Simulation summary

formula	space group	system	method	remark	mean Fermi velocity [×10⁵ m/s]
rammelsbergite (NiAs2)	-	r²SCAN geometry, c < a < b setting	HSE	-	6.80
calcium silicide Ca5Si3	I4/mcm, no. 140	crystal structure from r2SCAN	GGA-PBEsol	the structure isn't fully relaxed	2.09
LuAuGe	P63mc	r2SCAN structure	GGA-PBEsol	-	4.27
Ba-Cu compound BaCu	P63/mmc, no. 194	crystal structure from r2SCAN	LAK	without dispersion, so weakly bound layers or chains may lie too far apart	4.86
yttrium osmium boride Y3Os8B6	Fmmm, no. 69	crystal structure from r²SCAN, cell edges a, b, c in order of increasing length	HSE	-	3.81
Sr-Pt-Al compound SrPt3Al2	P6/mmm, no. 191	crystal structure from r2SCAN	r²SCAN	-	10.3
ullmannite-type PdSbTe	-	crystal structure from r2SCAN	HSE	-	6.38
hafnium antimonide Hf3Sb	I-4, no. 82	crystal structure from r2SCAN	r2SCAN + SOC	-	1.90
Ba-Rh-Pb compound BaRh3Pb6	Cmcm, no. 63	r²SCAN geometry, c < a < b setting	HSE	-	6.21
Mg2Ga5	I4/mmm	r2SCAN structure	GGA-PBEsol	-	9.22
B11 TiCu	-	crystal structure from r2SCAN	r²SCAN	-	4.27
trigonal BaSi2	P-3m1, no. 164	crystal structure from r2SCAN	HSE	-	7.23
titanium phosphide TiP	P63/mmc, no. 194	crystal structure from r2SCAN	HSE	-	4.63
MgPd2	Pnma	r2SCAN structure, axes b < a < c	LAK	-	8.61
B2 TiRu	Pm-3m, no. 221	crystal structure from r2SCAN	LAK	-	7.49
hafnium cobalt phosphide HfCoP	Pnma, no. 62	crystal structure from r2SCAN, cell edges b, a, c in order of increasing length	LAK	its Fermi surface is small, so slight doping could change this greatly	2.67
strontium nickel antimonide SrNi2Sb2	I4/mmm, no. 139	crystal structure from r2SCAN	HSE	-	8.31
calcium platinum germanide CaPt2Ge2	P4/nmm, no. 129	crystal structure from r2SCAN	HSE	-	7.66
Sc-Pt-Zn compound ScPtZn	Cmcm, no. 63	at the r2SCAN equilibrium geometry, lattice constants ordered a < c < b	GGA-PBEsol	-	6.31
β-Ta2H	C222	r2SCAN structure, axes a < b < c	r2SCAN + SOC	-	6.32
Pt-Al compound Pt2Al	Pnma, no. 62	crystal structure from r2SCAN, cell edges b, a, c in order of increasing length	r2SCAN + SOC	-	4.96
kingstonite (Rh3S4)	C2/m	r2SCAN structure, axes c < a < b	r2SCAN + SOC	-	2.62
yttrium rhodium boride YRh3B2	P6/mmm, no. 191	crystal structure from r2SCAN	GGA-PBEsol	-	5.96
Ca-Mg compound CaMg2	P63/mmc, no. 194	crystal structure from r2SCAN	r²SCAN	-	6.24